First-principles data

Compound & Case & Functional & Remark & Result \\
\hline
Sn-doped Σ9 (114)[1-10] symmetric tilt grain boundary in fcc Ir & dopant on Ir site, 3.19 dopant atoms/nm² & r2SCAN + Landauer transport & this method missed its lab check on pure metals' clean boundaries; a lower structure may exist; may not be converged & specific resistance added to the clean boundary's 0.060 fΩ m²; specific resistance 0.610 fΩ m²; mean electron reflection probability 55.6 %; Landauer conductance per area 0.9105 ×10¹⁵ S/m² \\
the aqueous equilibrium [Hg(C2O4)(H2O)3] ⇌ [Hg(C2O4)(OH)(H2O)]⁻ + H2O + H⁺ & ligand, in any protonation state: oxalate & r2SCAN-D4/SMD//B3LYP-D4 with 12 explicit outer waters & the same calculation in ωB97M-V/SMD missed its lab check; the method's mean absolute error on like measurements is 2.6 log units & pKa at 25 °C 4.9 \\